Simulation summary

r2SCAN run on LiYI4 (lithium yttrium iodide) (P2/c, monoclinic), (110) surface plane finished: surface formation energy = 0.13 J/m²
r2SCAN run on Ir3Ge7-type molybdenum antimonide (411) finished: surface formation energy = 0.95 J/m²
r²SCAN+U+rVV10 run on V4O7 (P-1), (011) surface finished: surface formation energy = 1.29 J/m²
r²SCAN+rVV10 run on PbSn4Te5 (lead tin telluride) (I4/mmm, tetragonal), (112) surface plane finished: surface formation energy = 0.34 J/m²
r2SCAN run on Nb4Ga2C (Fd-3m), (110) surface finished: surface formation energy = 2.37 J/m²
r²SCAN+rVV10 run on Tl2Pb2Te3 (thallium lead telluride) (C2/c, monoclinic), (201) surface plane finished: surface formation energy = 0.32 J/m²
r2SCAN run on ThAl4C4 (thorium aluminum carbide) (I4/m, tetragonal), (130) surface plane finished: surface formation energy = 1.53 J/m²
LDA run on melilite-type Y2Be2SiO7 (301) finished: surface formation energy = 1.69 J/m²